Simulation summary

(100) ScZr5N4 surface (space group C2/m), outermost layer Zr2N, subsurface ScZrN2 by r2SCAN => surface energy 1.53 J/m²
(010) sodium ditungstate surface (space group Cmc21), outermost layer Na, subsurface O by r2SCAN => surface energy 0.24 J/m²
(001) KGdGeS4 surface (space group P21), outermost layer K, subsurface S by r2SCAN+rVV10 => surface energy 0.26 J/m²
(010) AgPS surface (space group Pnma), outermost layer AgPS, subsurface AgPS by r2SCAN => surface energy 0.41 J/m²
Ag2HgSnS4 (space group Pmn21), (010) surface, ending in Ag2S2 over S by r2SCAN+rVV10 => surface energy 0.31 J/m²
(100) CaPtSi surface (space group P213), outermost layer Pt, subsurface Ca by r2SCAN => surface energy 1.35 J/m²
(010) Ba2GaSbS5 surface (space group Pnma), outermost layer Ba, subsurface S by r2SCAN+rVV10 => surface energy 0.52 J/m²
Hf2Ta2C3 (space group C2/m), (001) surface, ending in Ta over C by r2SCAN => surface energy 2.52 J/m²
Ti3TaN (space group Pm-3m), (110) surface, ending in half a plane of Ti over TiTaN by r2SCAN => surface energy 2.89 J/m²
(103) YCr2Si2 surface (space group I4/mmm), outermost layer Cr, subsurface Si by r2SCAN => surface energy 1.62 J/m²
(001) TaAgAu surface (space group P4/nmm), outermost layer Ag, subsurface Au by r2SCAN => surface energy 0.86 J/m²
(001) Sr2WO5 surface (space group Pnma), outermost layer Sr, subsurface O by r2SCAN => surface energy 0.69 J/m²
(001) manganese aluminum surface (space group Pmma), outermost layer Mn, subsurface 2 Al by r2SCAN => surface energy 1.57 J/m²
(1-10) Cs4B9S9 surface (space group P-1), outermost layer S, subsurface Cs by r2SCAN => surface energy 0.14 J/m²
(100) alpha-La2W2O9 surface, outermost layer half a plane of O, subsurface half a plane of O and O by r2SCAN => surface energy 0.62 J/m²
Zr6Rh2N (space group C2/m), (001) surface, ending in Zr over Rh by r2SCAN => surface energy 1.73 J/m²
(010) La2CuSbS6 surface (space group P21/c), outermost layer 2 S, subsurface La by r2SCAN => surface energy 0.54 J/m²
In2VTe4 (space group P-3m1), (0001) surface, ending in Te over In by r2SCAN+rVV10 => surface energy 0.13 J/m²
ThMg2 (space group Fd-3m), (100) surface, ending in half a plane of Mg over Th by r2SCAN => surface energy 1.11 J/m²
BaAl2Ge2 (space group Pnma), (001) surface, ending in Ba over Ge by r2SCAN => surface energy 0.77 J/m²
(101) TaNb2B4 surface (space group Immm), outermost layer B, subsurface Nb by r2SCAN => surface energy 3.38 J/m²
(011) silver metagermanate surface (space group P212121), outermost layer half a plane of Ag, subsurface Ag by r2SCAN => surface energy 0.68 J/m²
(100) Ca2FeO3Cl surface (space group P4/nmm), outermost layer Ca2FeO3Cl, subsurface Ca2FeO3Cl by r2SCAN+U => surface energy 0.87 J/m²
(011) MnSb2F12 surface (space group P-1), outermost layer F, subsurface F and F by r2SCAN+U+rVV10 => surface energy 0.32 J/m²
(010) Rb2PtAs2 surface (space group Cmcm), outermost layer Rb, subsurface 2 As by r2SCAN+rVV10 (remark: The ionisation energy lies outside the usual range, so it may be wrong) => surface energy 0.32 J/m²
(101) rubidium tetrachlorocobaltate surface (space group Pnma), outermost layer 2 Cl, subsurface Rb by r2SCAN+U+rVV10 => surface energy 0.26 J/m²
AlTi2O5 (space group Cmcm), (100) surface, ending in AlTi2O5 over AlTi2O5 by r2SCAN => surface energy 1.08 J/m²
(101) LaNi2P2 surface (space group I4/mmm), outermost layer P, subsurface Ni by r2SCAN => surface energy 1.15 J/m²
(100) Mn2Si(P2O7)2 surface (space group C2/c), outermost layer Mn, subsurface O by r2SCAN+U => surface energy 0.80 J/m²
(100) Sr2BiInSe5 surface (space group Cmc21), outermost layer Sr2BiInSe5, subsurface Sr2BiInSe5 by r2SCAN+rVV10 => surface energy 0.79 J/m²
(010) LaMg5Ir2 surface (space group Immm), outermost layer 2 Mg, subsurface LaMgIr2 by r2SCAN => surface energy 0.93 J/m²
(100) TaNiGe surface (space group Pnma), outermost layer Ta, subsurface Ni by r2SCAN => surface energy 2.44 J/m²